{"formula": "aluminum nitride (AlN)", "case": "S–Zr defect pair (SN–ZrAl), charge +1, spin 1/2, about Cs symmetry, nucleus: N with 3 Al at 1.85 to 1.87 Å and 1 Zr at 2.13 Å, 2.13 Å from the atom with the most spin", "xc": "r2SCAN on HSE06 geometries", "remark": "in a test radical the isotropic part was over 25% off the all-electron value", "¹⁴N isotropic hyperfine coupling constant [MHz]": 1.60, "nitrogen-14 anisotropic hyperfine parameter (A∥ − a)/2 [MHz]": 2.22}